{"formula": "Zn2SiO4 phase IV", "xc": "r²SCAN, for its lowest face", "surface energy [J/m²]": 0.72, "ionisation energy of the face [eV]": 7.50}
{"formula": "Cs4TlBi3", "sg": "Pmm2", "xc": "r²SCAN+rVV10, for its lowest face", "surface energy [J/m²]": 0.15, "work function [eV]": 2.01}
{"formula": "GdYCu4", "sg": "Imm2", "xc": "r²SCAN, for its lowest face", "surface energy [J/m²]": 1.16, "work function [eV]": 2.98}
{"formula": "MnCo2In8", "sg": "Cmmm", "xc": "r²SCAN, for its lowest face", "surface energy [J/m²]": 0.77, "work function [eV]": 3.82}
{"formula": "Mn5GeB2", "sg": "I4/mcm", "xc": "r²SCAN, for its lowest face", "surface energy [J/m²]": 1.59, "work function [eV]": 4.60}
{"formula": "BaPbO3", "sg": "Imma", "xc": "r²SCAN+rVV10, for its lowest face", "surface energy [J/m²]": 1.11, "ionisation energy of the face [eV]": 6.27}
{"formula": "SrLa4Pt4", "sg": "I4/m", "xc": "r²SCAN, for its lowest face", "surface energy [J/m²]": 0.64, "work function [eV]": 2.98}
{"formula": "Ba3Nb2O7", "sg": "I4/mmm", "xc": "r²SCAN, for its lowest face", "surface energy [J/m²]": 0.51}